[r²SCAN] Ba3SrMg2P3Cl3 (Cm): electron effective mass = 0.31 m_e